First-principles data

AlN2Ta [#156], (11-20) slab, slab thickness = 9.3 Å by r²SCAN → E_vac − E_VBM 3.40 eV
NiPdSb [#216] by r²SCAN → average DOS within approximately ±0.4 eV of the Fermi level 0.625 states/eV per atom
CoPt2 [#139], (100) slab, slab thickness = 5.4 Å by r²SCAN+rVV10 (remark: doubtful: it includes the strain energy of another functional's geometry) → specific surface energy 2.39 J/m²
Au3KNa2P2 [#166] by B3PW91 → computed largest energy gap near the Fermi level 1.353 eV, computed electronic gap between occupied and empty levels 1.353 eV
AgGeSi2Sr2 [#69], carbon substituting for silicon (C_Si), 1 of 8 replaced by r²SCAN → substitutional energy 2.49 eV
Cu8In [#139] by SOGGA → volume 12.2 Å3/atom
O7SrV3 [#59] by EV93 → max. atomic spin moment ms 1.014 Bohr magnetons
FeRh4Si2 [R-3m], (0001) surface, 19.9 Å film by SOGGA → electron work function 4.41 eV
CaHg2 [P6/mmm], (11-20) surface, 7.3 Å film by TASK (remark: doubtful) → average DOS within approximately ±0.2 eV of the Fermi level 0.752 states/eV per atom
LuN2OTa [#69] by PBEsol (remark: doubtful) → CBM effective mass 0.41 m_e
Al2COSc6 [#225], gallium substituting for aluminum (Ga_Al), 1 of 8 replaced by LDA (remark: doubtful: it includes the strain energy of another functional's geometry) → substitutional energy -0.44 eV
As3In7P4 [#8], neutral vacancy on the indium sublattice (V_In) (site 1 of 7), 42 atoms/cell by M06-SX (remark: doubtful: the k-mesh, or the interpolation on it, may be too coarse) → computed largest energy gap near the Fermi level 0.472 eV, net spin magnetic moment per cell 3 Bohr magnetons, max. atomic spin moment ms 0.217 Bohr magnetons